Compound, Space group, experimental value, Method, Bulk modulus [GPa]
Mg2Mo3O8, P63mc, -, r2SCAN, 179
MnFe6Si, Cmmm, -, r2SCAN, 163
triclinic In₄Hf₃O₁₂, P1̄, -, r2SCAN, 185
tetragonal Mg₂RhAgSb₂, P4̄m2, -, r2SCAN+rVV10, 83
tetragonal NaNi₂CoO₆, I4₁/amd, -, r2SCAN+U+rVV10, 157
rock-salt NbC, Fm-3m, bulk modulus 311 GPa (NaCl type), r2SCAN, 313
tetragonal Tl₂ZnGeTe₄, I4̄2m, -, r2SCAN+rVV10, 29
ludwigite-type Ni₂FeO₂(BO₃), -, -, r2SCAN+U, 191